First-principles data

* tetragonal Sr₄Sb₂S (space group I4/mmm, No. 139): r²SCAN density 4.006 g/cm³, mean distance to the nearest neighbour 2.987 Å, lattice constant a 5.475 Å, lattice constant c 17.31 Å, mean distance from the S site to its 5 nearest neighbours 2.804 Å
* orthorhombic Ag₃Pt₃Ru₂ (space group Pmm2, No. 25): GGA-PBEsol density 15.16 g/cm³, mean distance to the nearest neighbour 2.719 Å, lattice constant a 4.560 Å, lattice constant b 5.494 Å, lattice constant c 4.856 Å, mean distance from the Pt site to its 12 nearest neighbours 2.778 Å
* orthorhombic HfS₂ (space group Pca2₁, No. 29): HSE density 6.893 g/cm³, mean distance to the nearest neighbour 2.516 Å, lattice constant a 6.343 Å, lattice constant b 6.027 Å, lattice constant c 6.116 Å, mean distance from the S site to its first shell of neighbours 2.598 Å; vs measured: HfS2 (P-3m1): density 6.03 g/cm³
* T′-La2CuO4 (space group I4/mmm): GGA-PBEsol density 6.865 g/cm³, mean distance to the nearest neighbour 2.194 Å, lattice constant a 3.962 Å, lattice constant c 12.49 Å, mean distance from the La site to its 4 nearest neighbours 2.353 Å; vs measured: a = 3.778, c = 13.093 Å (tetragonal K2NiF4 type); La2CuO4 (Cmce): density 7.03 g/cm³ (single crystal, annealed in N2)
* monoclinic SrBaNa₂B₂O₆ (space group C2/m, No. 12), C2/m order with 60% unlike pairs: r²SCAN density 4.191 g/cm³, mean distance to the nearest neighbour 1.752 Å, lattice constant a 13.94 Å, lattice constant b 5.476 Å, lattice constant c 9.377 Å, β of the conventional cell 120.7 °
* Hf4MoSe5Te5 (space group P3m1): r²SCAN+rVV10 density 7.596 g/cm³, mean distance to the nearest neighbour 2.725 Å, lattice constant a 3.779 Å, lattice constant c 32.57 Å, mean distance from the Mo site to its 6 nearest neighbours 2.692 Å
* tetragonal SnCuOS (space group P4/nmm, No. 129): r²SCAN+rVV10 density 4.848 g/cm³, mean distance to the nearest neighbour 2.231 Å, lattice constant a 3.532 Å, lattice constant c 12.64 Å, mean distance from the Sn site to its 4 nearest neighbours 2.164 Å
* TaMnGa (space group I4mm): GGA-PBEsol density 12.03 g/cm³, mean distance to the nearest neighbour 2.574 Å, lattice constant a 3.087 Å, mean distance from the Ta site to its 14 nearest neighbours 2.820 Å
* rhombohedral RuBaF₆ (space group R-3m, No. 166): r²SCAN density 5.031 g/cm³, mean distance to the nearest neighbour 2.035 Å, lattice constant a 7.499 Å, lattice constant c 7.164 Å, mean distance from the Ru site to its 6 nearest neighbours 1.928 Å
* Sc2Ge2O7 (space group Fd-3m): r²SCAN density 5.169 g/cm³, mean distance to the nearest neighbour 1.933 Å, lattice constant a 9.627 Å, mean distance from the Ge site to its 6 nearest neighbours 1.876 Å
* tetragonal BiLa (space group P4/mmm, No. 123): r²SCAN density 8.908 g/cm³, mean distance to the nearest neighbour 3.507 Å, lattice constant a 4.283 Å, lattice constant c 3.535 Å, mean distance from the Bi site to its 10 nearest neighbours 3.512 Å
* CaLaIr3Rh (space group R-3m): r²SCAN density 12.86 g/cm³, mean distance to the nearest neighbour 2.837 Å, lattice constant a 5.369 Å, lattice constant c 26.65 Å, mean distance from the La site to its 16 nearest neighbours 3.203 Å
* K5Br4I (space group C2/m): r²SCAN density 2.826 g/cm³, mean distance to the nearest neighbour 3.305 Å, lattice constant a 15.72 Å, lattice constant b 4.742 Å, lattice constant c 11.62 Å, β of the conventional cell 119.5 °
* cubic NpS (space group Pm-3m, No. 221): GGA-PBEsol density 12.12 g/cm³, mean distance to the nearest neighbour 2.882 Å, lattice constant a 3.328 Å, mean distance from the S site to its 8 nearest neighbours 2.882 Å
* RuPd3Pt2Si3 (space group Amm2): r²SCAN density 11.53 g/cm³, mean distance to the nearest neighbour 2.409 Å, lattice constant a 3.706 Å, lattice constant b 11.14 Å, lattice constant c 6.241 Å, mean distance from the Pt site to its 12 nearest neighbours 2.750 Å
* orthorhombic Al₄CuRu₃ (space group Pmmm, No. 47): r²SCAN density 7.485 g/cm³, mean distance to the nearest neighbour 2.519 Å, lattice constant a 3.056 Å, lattice constant b 4.131 Å, lattice constant c 8.341 Å, mean distance from the Ru site to its 14 nearest neighbours 2.752 Å